formula  symmetry  method  result
C15H17ClN2O  P-1  r2SCAN+rVV10  ΔE(VB1–VB2) 0.40 eV
BaPt2Ga  P63/mmc  r2SCAN meta-GGA  calculated band gap E_g 0.00 eV